Calculated properties

We ran r2SCAN on Cs2AgAuCd2Se4 (space group C2/m) and found that its mean electronic relative permittivity is 5.030 and its long-wavelength refractive index (mean over directions) is 2.243.
When WPt3In2 (space group P4/mmm, #123) is calculated with r2SCAN, the volume is 16.8 Å³ per atom.
When Hg2Cd3S2Te3 (space group R3m, #160) is calculated with PBEsol, the volume is 30.4 Å³ per atom.
When BiCrF6 (space group R-3, #148) is calculated with HSE06 (remark: doubtful: it relaxed to a cell whose proportions differ from the given one's by over 8%), the calculated band gap is 5.04 eV.
We ran rMS-RPBEl on In4NAs3 (space group Pmm2, #25) and found that its formation energy is -0.01 eV per atom.
We ran TM on Ga3PAs2 (space group I4/mmm, #139) (remark: doubtful: it includes the strain energy of another functional's geometry) and found that its formation energy is -0.05 eV per atom.
When GaGe2P (space group I-42d, #122) is calculated with r2SCAN, the volume is 21.7 Å³ per atom.
We ran PBEsol on Na4AuIBrCl (space group P2/m) (+0.8% uniaxial strain along [001]) and found that its energy relative to the unstrained cell is 0.132 meV/atom and its uniaxial stress, positive in tension is 0.200 GPa.
We ran OFR2 on LuNiAs (space group P63/mmc) (remark: doubtful) and found that its density of states within about 0.2 eV of the Fermi level is 0.368 states/eV per atom.
When Na2TiTeO6 (space group R3) (-2.4% biaxial strain in the (0001) plane, other dimensions held) is calculated with MACE-MPA-0 (machine-learned potential), the lowest optical phonon at the zone centre (negative if imaginary) is 147.2 cm⁻¹.
We ran PBEsol on beta-cristobalite silica (space group I-42d, #122) (under uniaxial strain of +1% in the [110] direction) and found that its energy relative to the unstrained cell is 0.084 meV/atom and its uniaxial stress, positive in tension is 0.468 GPa.
When YSc3 (space group P63/mmc, #194) is calculated with r2SCAN (remark: doubtful), the resistivity from phonons at 300 K (in the basal plane) is 143.2 μΩ cm, the resistivity from phonons at 300 K (along c) is 39.34 μΩ cm, the electron-phonon coupling constant λ is 0.694 and the electrons' mean free path at 300 K is 1.476 nm.